LAK gives Li8PbO6 (space group #148) a calculated band gap E_g of 2.95 eV. HSE06@PBE gives HfSi3O8 (space group #3) a calculated band gap E_g of 6.71 eV. r2SCAN predicts that Hf2ZrNbO8 (space group #160) has a calculated band gap E_g of 0.00 eV. PBEsol predicts that Ti4C3N (space group #221) (under biaxial strain of -1.6% in the (001) plane) has a calculated band gap E_g of 0.00 eV. GW (G0W0 from PBE) predicts that GaAl2As3 (space group #156) has a calculated band gap E_g of 1.90 eV. HSE06@PBE gives H2O (space group #141) a calculated band gap E_g of 7.54 eV. Experimentally, H2O (ice, P63/mmc) has an optical gap of 7.4 eV (ultraviolet absorption edge). PBE gives Sc3NiC4 (space group #71) a calculated band gap E_g of 0.00 eV. In the lab, it shows a band gap of 0 eV (a metal, no gap). GW (G0W0 from PBE) gives cubic SrTiO3 (at 8 GPa) a calculated band gap E_g of 3.34 eV. Experiment gives SrTiO3 (cubic perovskite, Pm-3m) at ambient pressure a band gap of 3.2 eV.